* volume self-diffusion in molybdenum: r2SCAN+rVV10 (remark: the same calculation in r2SCAN missed its lab check) migration barrier of the Mo self-interstitial 0.07 eV